Calculated properties

PBEsol on HSE06 geometries run on a-HfO₂/a-In₃GaZn₂O₈ stack, O vacancy with added H (charge +3; 0.3 Å into the amorphous HfO2 from the interface; nearest its centre are H at 0.0 Å, O at 1.0 Å and O at 1.9 Å) in a stack (remark: atoms' shifts narrowly missed their lab check; one small model of the interface; includes a wider rearrangement of the stack; atoms move off their sites; the passivant doesn't stay bonded at the defect) finished: initial-state O 1s binding-energy shift caused by the defect (one atom 2.6 Å from the defect's centre) = 0.36 eV, initial-state Hf 4f binding-energy shift caused by the defect (one atom 2.8 Å from the defect's centre) = 0.54 eV, initial-state Zn 2p binding-energy shift caused by the defect (one atom 2.9 Å from the defect's centre) = 1.61 eV, initial-state O 1s binding-energy shift caused by the defect (one atom 3.1 Å from the defect's centre, the lower in value of 2 sorts there) = 0.31 eV, initial-state O 1s binding-energy shift caused by the defect (one atom 3.1 Å from the defect's centre, the higher in value of 2 sorts there) = 0.38 eV, initial-state O 1s binding-energy shift caused by the defect (one atom 3.2 Å from the defect's centre) = 0.62 eV
PBEsol run on Pd 4-mer on monolayer hexagonal BN, lowest form found, unreacted with the surface (remark: the same calculation in r2SCAN+rVV10 missed its lab check) finished: binding energy per atom against isolated adatoms (positive if bound) = 1.01 eV, energy to detach one atom as an isolated adatom = 2.24 eV, energy per atom relative to the bulk metal = 2.08 eV, binding energy per atom against free atoms (positive if bound) = 2.36 eV, energy to split into adsorbed clusters of 2 and 2 atoms = 2.94 eV
r2SCAN on r2SCAN+rVV10 geometries run on (1̄11)-oriented monoclinic HfO₂ after surface hydroxylation (2.3 × 10¹⁴ terminal and 2.3 × 10¹⁴ bridging OH groups/cm²), C atom (bonded to H, O and 2 C) of intact adsorbed AlMe2(OiPr), coverage 0.76 per nm² finished: Bader charge of C (ground state) = 0.50 e, Bader charge of C (with the core hole, counting its charge) = -0.58 e, adsorbate's gain of Bader electrons with the core hole (which overstates the charge transfer) = 0.15
r2SCAN run on cubic PbS [Fm3̄m], coherent (111) twin boundary with cations at the boundary plane, repeated every 31 Å (remark: not checked against measurements; a shift away from the gap comes only from the repetition) finished: computed band gap narrowing = -0.011 eV, valence band edge relative to the perfect crystal's = -0.044 eV, conduction band edge relative to the perfect crystal's = -0.032 eV
r2SCAN molecular dynamics run on cubic Ge [Fd3̄m], Ge PKA, bonded to 4 Ge, 144-atom cell at 0 K, kicked along [-1 -0.48 0.9], 16° from pointing at a bonded neighbour, on a line that passes 0.7 Å from the Ge atom 2.4 Å ahead, one trajectory after a recoil of 13.1 eV finished: kinetic energy of the struck atom (at 6.87 fs) = 11.82 eV, kinetic energy of the struck atom (at 8.87 fs) = 10.81 eV, kinetic energy of the struck atom (at 13.22 fs) = 7.61 eV, kinetic energy of the struck atom (at 18.67 fs) = 3.39 eV, kinetic energy of the struck atom (at 28.16 fs) = 1.64 eV, kinetic energy of the struck atom (at 40.74 fs) = 1.60 eV
HISS + one-dimensional multiphonon theory with HSE06 coupling run on orthorhombic Si₂N₂O [Cmc2₁], silicon vacancy (V_Si), net spin 1 μB at charge +1 and 0 μB at charge 0 (remark: near or past the s-wave limit, so it only shows fast capture; such values missed their lab check badly, and real capture can be far faster) finished: direct multiphonon capture cross-section at 300 K (hole capture at charge 0) = 3.7e-15 cm²
harmonic transition-state theory on RPBE//rev-vdW-DF2 run on reaction cyclo[C(CH2CH3)(O)CHCHCHCHCH]* → PhEt* + O* on Mo(110), PhEt: ethylbenzene finished: log10 of the forward rate constant in s⁻¹ (200 °C) = 11.1, log10 of the forward rate constant in s⁻¹ (300 °C) = 11.5, log10 of the forward rate constant in s⁻¹ (400 °C) = 11.7, log10 of the backward rate constant in s⁻¹ (300 °C, per site at unit coverages) = -5.8
RPBE on r2SCAN+rVV10 geometries run on one Pd atom on suspended single-layer 1H-WSe₂ containing one W vacancy (remark: the same calculation in r2SCAN+rVV10 missed its lab check) finished: binding energy (at its deepest site, against the free atom, positive if bound) = 4.59 eV, energy relative to the free atom (at the transition state for passing through) = -4.55 eV, energy relative to an adatom on the pristine sheet (at its deepest site) = -3.43 eV, energy relative to an adatom on the pristine sheet (at the transition state for passing through) = -3.39 eV
r2SCAN + T-matrix and Boltzmann transport run on 3C-SiC [F4̄3m], substitutional cadmium impurity at the silicon site (Cd_Si), charge +1, 3 unpaired electrons, no free-carrier scattering, 1e20 defects/cm³ (remark: this method missed its lab check on dopants that give free carriers; leaves out scattering by the defect's spin or reorientation) finished: mean phonon-defect scattering rate from the mass change alone (2 THz) = 0.75 ns⁻¹, mean phonon-defect scattering rate from the mass change alone (3 THz) = 5.8 ns⁻¹, mean phonon-defect scattering rate from the mass change alone (4 THz) = 40 ns⁻¹, mean phonon-defect scattering rate from the mass change alone (6 THz) = 350 ns⁻¹, mean phonon-defect scattering rate from the mass change alone (8 THz) = 85 ns⁻¹, mean phonon-defect scattering rate from the mass change alone (12 THz) = 58 ns⁻¹
vdW-DF2 run on imidazole adsorbed on TiN(111), with a full layer of NH in the places of the next N, coverage 1.08 per nm², intact (remark: not checked against measurements; an idealized termination) finished: adsorption energy (negative if bound) = -0.38 eV
r2SCAN+rVV10 run on a free-standing (100) film of 6 cation layers cut from monoclinic (P21/c) ZrO2, with 3 H2O taken up on each face per 28 Å² cell (remark: not checked against measurements) finished: mean bond length in cation layer 1 (counted from the surface, mean of both faces) = 2.148 Å, mean bond length in cation layer 2 (counted from the surface, mean of both faces) = 2.145 Å, mean bond length in cation layer 3 (counted from the surface, mean of both faces) = 2.144 Å
LDA on r2SCAN+rVV10 geometries run on a shorted capacitor of wurtzite Al0.67Sc0.33N (0001) between B-ended ZrB2(0001) electrodes, 8 cation planes thick, ordered alloy with zigzag chains of the rarer cation, AlB2-type ZrB2 strained to fit the film, abrupt single-domain model (remark: the same calculation in HSE06 missed its lab check) finished: electron barrier (interface that the polarization points away from) = 0.96 eV, electron barrier (interface that the polarization points toward) = 1.96 eV, hole barrier (interface that the polarization points away from) = 2.01 eV, hole barrier (interface that the polarization points toward) = 1.02 eV
HSE06 ΔSCF on r2SCAN+rVV10 geometries run on hydroxylated α-Al₂O₃(0001) termination with 15.3 μ-OH/nm², I atom (no bond to the surface; accepting 3 H bonds from O) of reacted HI (split into I (with no bond to the surface) and H (on O)), coverage 0.73 per nm² (remark: not checked against measurements; other products may be lower) finished: core-level I 3d5/2 binding-energy shift (relative to I bonded to H in gaseous HI) = -4.95 eV
r2SCAN+rVV10//rev-vdW-DF2 run on Ni(CO)₄ adsorbate on the NiAl(110) slab with mixed Al–Ni termination and a pre-existing adlayer of 4.3 C₂H₅ units per nm², 0.94 nm² cell (remark: the same calculation in rev-vdW-DF2 missed its lab check on clean surfaces; it binds differently on the clean surface) finished: change in adsorption energy from the clean surface (positive if weaker) = 0.21 eV
r2SCAN+rVV10 on rescaled PBEsol geometries run on CoSi₂(113) surface, fluorite structure, unreconstructed, terrace ending in a whole Si-Co-Si layer, vicinal to (111), third lowest-energy edge termination in PBEsol at midway chemical potentials, whose least coordinated atom is Co with 4 neighbours, with 1 fewer Si atom per period than the crystal and its terraces would have (remark: not checked against measurements) finished: work function = 4.18 eV
r2SCAN+rVV10//PBE0-D3(BJ) run on gas-phase reaction W2Cl10 → 2 WCl5 (remark: not checked against measurements; spin-orbit coupling is treated only roughly; a ground state's spin is unsure) finished: dissociation enthalpy at 298 K = 69.8 kJ/mol
ωB97M-V//ωB97X-D3(BJ) run on gaseous AlMe(CF3), name: methyl(trifluoromethyl)aluminium finished: change in the cation's energy on relaxing from the neutral's geometry (the cation is rearranged) = -2.30 eV, change in the anion's energy on relaxing from the neutral's geometry = -0.39 eV
RPBE//rev-vdW-DF2 run on H atom transfer from adsorbed CH₂C to the Si-terminated Mo₅Si₃(110) surface, leaving CHC* (remark: not checked against measurements) finished: reaction energy (each species adsorbed separately) = 0.47 eV
HSE06 run on triclinic ordered Hf₀.₅Zr₀.₅O₂ [P1̄], substitutional indium impurity at the zirconium site (In_Zr), an ordered alloy, with the pure elements as reservoirs (remark: a hybrid suits this metal reservoir poorly; not checked against measurements) finished: formation energy with Fermi level in mid gap = 6.57 eV, most stable charge with Fermi level in mid gap = -1 e, formation energy with Fermi level at valence band top (charge +2) = 6.86 eV, formation energy with Fermi level at valence band top (charge +1) = 7.45 eV, formation energy with Fermi level at valence band top (charge -1) = 9.29 eV
PBE0-D3(BJ) on r2SCAN+rVV10 geometries run on amorphous Y2O3, reaction Y-O + HF → Y-F + H-O of one molecule with one Y-O bond, at one 3.91 Å bond picked for a low transition state, with the attacked Y bonded to 5 O, and the leaving O to 3 Y at angles of 81°, 89° and 136° to the bond (remark: a learned potential made the glass) finished: computed gap of the cell at Γ (before the molecule comes) = 5.98 eV
r2SCAN run on oxygen vacancy (V_O) in a-Ga₂O₃, 180-atom sample no. 5, Fermi level at the conduction band minimum, against ½O2 (remark: a learned potential made the glass; not checked against measurements; corrected for the glass's own relaxation) finished: formation energy at the most stable site (charge +2) = 2.95 eV, formation energy at the most stable site (charge 0) = 2.98 eV
harmonic transition-state theory on RPBE//rev-vdW-DF2 run on reaction RhCl3* + Si* → RhCl2* + SiCl* on Si-terminated MnP-type RhSi(011) (axes b < a < c) (remark: the saddle has no imaginary mode on a rigid slab; the barrier may be too low, as DFT didn't follow the whole path) finished: log10 of the forward rate constant in s⁻¹ (200 °C, per site at unit coverages) = 9.8, log10 of the forward rate constant in s⁻¹ (300 °C, per site at unit coverages) = 10.3, log10 of the forward rate constant in s⁻¹ (400 °C, per site at unit coverages) = 10.6, log10 of the backward rate constant in s⁻¹ (300 °C, per site at unit coverages) = 5.3
ωB97X-D3(BJ) run on gaseous P(NH2)3, name: triaminophosphine finished: Hirshfeld charge on the P atom = 0.18 e, Hirshfeld charge on each amido ligand = -0.06 e
PW6B95-D3(BJ)//ωB97X-D3(BJ) run on the reactant complex of the gas-phase reaction MoO2Br2 + Si(OH)(NH2)3 → MoO2(OSi(NH2)3)Br + HBr, singlet; second reactant: a molecular model of a silanol on nitride; surface modeled: silicon nitride (remark: not checked against measurements) finished: enthalpy at 298 K relative to the separated reactants = -85.4 kJ/mol